Simulation summary

## orthorhombic Ge₂Hf₂Ru₃SiZr [Amm2, #38]
DFT-PBEsol results
remark: doubtful: the cell and its end members may not have kept one structure
ΔE_mix vs. P6̄2m Hf₃Ru₃Ge₂Si and P6̄2m Zr₃Ru₃Ge₂Si: 0.032 meV per atom